First-principles data

crystal; system; functional; remark; result
the reaction CH3C(O)CHC(CH2)O* → CH2C(O)CHC(CH2)O* + H* on Al/Ru-terminated RuAl(110); -; r²SCAN+rVV10//rev-vdW-DF2; "the same calculation in rev-vdW-DF2 missed its lab check; the slab's lower magnetic state isn't used"; E_TS − E_IS, with the adsorbed reactant as initial state 0.29 eV
adsorbed (CH₃)₃CNH₂ → adsorbed CH₃C(CH₂)(CH₃)NH₂ + adsorbed H on Ru(0001) bearing 3.1 Me-amd ligands per nm²; 1.59 nm² cell, Me-amd: N,N'-dimethylacetamidinate; rev-vdW-DF2; this method missed its lab check on clean surfaces' barriers; "E_TS − E_IS, with the adsorbed reactant as initial state 1.14 eV; transition-state energy relative to the gas-phase reactant 0.77 eV"
the reaction Pt(CH2CCH2)* → Pt* + CH2CCH2* on Pt(111); -; optB88-vdW//rev-vdW-DF2; "the same calculation in rev-vdW-DF2 missed its lab check; the saddle has no imaginary mode on a rigid slab"; E_TS − E_IS, with the adsorbed reactant as initial state 0.68 eV
the reaction AlH(Me-amd)* → AlH* + Me-amd* on Al-terminated Ni2Al3(10-11); Me-amd: N,N'-dimethylacetamidinate; r²SCAN+rVV10//rev-vdW-DF2; the same calculation in rev-vdW-DF2 missed its lab check; E_TS − E_IS, with the adsorbed reactant as initial state 0.80 eV
Ir(CH₂CHCH₂)_ads → Ir_ads + CH₂CHCH₂_ads on iridium (100); -; optB88-vdW//rev-vdW-DF2; "the same calculation in rev-vdW-DF2 missed its lab check; an earlier saddle may be higher"; E_TS − E_IS, with the adsorbed reactant as initial state 0.51 eV
elementary step Ni(CH₂CHCH₂)₂* → Ni(CH₂CHCH₂)(CH₂CHCH)* + H* on δ-phase Ni₂Si(100) in the b < a < c axis setting (Ni termination) with I pre-adsorbed at 4.8 per nm²; 1.05 nm² cell; optB88-vdW//rev-vdW-DF2; "the same calculation in rev-vdW-DF2 missed its lab check on clean surfaces' barriers; close to its periodic image, so may depend on the cell's size"; E_TS − E_IS, with the adsorbed reactant as initial state 1.09 eV
the reaction Rh(CH2CHCH2)(CO)2* → Rh(CO)2* + CH2CHCH2* on Al/Rh-terminated RhAl(110) precovered with 15.8 Al per nm²; 1.01 nm² cell; rev-vdW-DF2; "this method missed its lab check on clean surfaces' barriers; the surface itself rearranges; DFT didn't follow the whole path; the saddle is mainly another motion than the bond's breaking"; "E_TS − E_IS, with the adsorbed reactant as initial state 0.26 eV; transition-state energy relative to the gas-phase reactant -1.77 eV"
splitting of surface-bound C₂H₆ into surface-bound C₂H₅ and one hydrogen adatom on the molybdenum/silicon-terminated (110) face of tetragonal MoSi₂; -; optB88-vdW//rev-vdW-DF2; the same calculation in rev-vdW-DF2 missed its lab check; "E_TS − E_IS, with the adsorbed reactant as initial state 0.99 eV; transition-state energy relative to the gas-phase reactant 0.60 eV"
the reaction SiH4* → SiH3* + H* on Co/Si-terminated CoSi(100) precovered with 3.2 Me-amd per nm²; 1.56 nm² cell, Me-amd: N,N'-dimethylacetamidinate; optB88-vdW//rev-vdW-DF2; "the same calculation in rev-vdW-DF2 missed its lab check on clean surfaces' barriers; it may split as it lands; the layer has a lower arrangement that the search missed"; E_TS − E_IS, with the adsorbed reactant as initial state 0.36 eV
reaction Si₂H₆* → 2 SiH₃* on Ni/Si-terminated NiSi(111) precovered with 8.6 CO per nm²; 1.16 nm² cell; optB88-vdW//rev-vdW-DF2; "the same calculation in rev-vdW-DF2 missed its lab check on clean surfaces' barriers; the surface itself rearranges; the saddle has no imaginary mode on a rigid slab; the layer rearranges into a higher form than its reference, and a lower one may exist; DFT didn't follow the whole path"; E_TS − E_IS, with the adsorbed reactant as initial state 2.16 eV
bond cleavage in Ti(CH₃)Cl₃* giving Ti(CH₃)Cl₂* + Cl* on Si-terminated C54-TiSi₂(111) after preadsorption of 17.6 Ti atoms nm⁻²; 1.36 nm² cell; rev-vdW-DF2; "this method missed its lab check on clean surfaces' barriers; the program warned about an electronic state; it may split as it lands"; E_TS − E_IS, with the adsorbed reactant as initial state 0.21 eV
reaction Sc(acac)3* → Sc(acac)2* + acac* on Al/Sc-terminated Al3Sc(111) precovered with 3.4 C2H5 per nm²; 2.03 nm² cell, acac: acetylacetonate; rev-vdW-DF2; "this method missed its lab check on clean surfaces' barriers; the layer rearranges into a higher form than its reference, and a lower one may exist; DFT didn't follow the whole path"; E_TS − E_IS, with the adsorbed reactant as initial state 0.85 eV